Calculated properties

the gas-phase reaction Fe(acnac)2 → Fe(acnac) + acnac, acnac: 4-methylamino-3-penten-2-onato | PBE0-D3(BJ) | Fe-N bond distance to the departing ligand in the reactant complex 2.015 Å | Fe-O bond distance to the departing ligand in the reactant complex 1.933 Å | overall Wiberg-Mayer bond order between the leaving ligand and the rest of the complex 0.69 | q_Bader(LG), reactant (LG = leaving group) -0.72 e | electronic dissociation energy to frozen fragments 549 kJ mol⁻¹
H-covered 4H-SiC(0001) with bilayer steps, reaction NH2(g) + H* → NH3(g) (abstraction by a radical) at a surface C atom at a step's edge, 2.62 nm² cell | ωB97M-V//r2SCAN+rVV10 (remark: not checked against measurements) | adsorption energy of the reactant before it reacts (negative values mean binding) -0.24 eV | reaction energy from separated reactants to separated products -0.31 eV | energy of reaction from isolated reactants to adsorbed products, before any product desorbs -0.58 eV | E_des (product) 0.27 eV
cubic dysprosium oxide, tin substitutional on dysprosium, 8a site, 6-fold coordinated by O, average neighbour distance 2.28 Å, at the chemical potentials giving the lowest formation energy, μ_Sn = 0 eV and μ_Dy = -4.95 eV referenced to the elements | r2SCAN with HSE06 band edges (remark: the guest's 4f shell is frozen; not checked against measurements) | E_f(q = +1, EF = E_VBM) -2.80 eV | E_f(q = 0, EF = E_VBM) 1.59 eV | E_f(q = -1, EF = E_VBM) 5.17 eV | defect formation energy E^f for a mid-gap Fermi level -0.07 eV
wurtzite GaN alloyed with Ca and Ti at 16.7% and 16.7% of the cation sites, respectively, stress-free, one quasi-random Ga32Ca8Ti8N48 cell | r2SCAN+rVV10 (remark: not checked against measurements) | electromechanical coupling factor kt² 4.4 %